Simulation summary

r2SCAN predicts that a Zn atom (bonded to 4 O; 3.66 Å from the defect) at interstitial H (charge +1; as a hydroxyl; nearest metals Zn at 2.4 Å, Zn at 2.5 Å, Zn at 2.7 Å, Ga at 2.9 Å and In at 2.9 Å) in amorphous indium gallium zinc oxide with an atomic ratio of In:Ga:Zn = 1:3:6 (remark: not checked against measurements; a learned potential made the glass; without the cell's charged background, about 0.2 eV higher per unit of positive charge; with the core hole its sign may differ) has an initial-state Zn 1s binding-energy shift (relative to its element's mean in the defect-free film) of 0.62 eV and an initial-state Zn 1s binding-energy shift (relative to the same atom without the defect) of 0.01 eV.

HSE06 gives the aluminum-fluorine pair (Al_Si–F_i) in α-quartz SiO2 in No. 154 (charge -1, spin 1/2, about C1 symmetry, nucleus: Al with 4 O at 1.70 to 1.83 Å, part of the defect, 1.83 Å from the atom with the most spin) (remark: the isotropic part lacks core polarization) a principal ²⁷Al hyperfine value (smallest in size) of -5.47 MHz, a principal ²⁷Al hyperfine value (middle in size) of -10.6 MHz and a principal ²⁷Al hyperfine value (largest in size) of -11.0 MHz.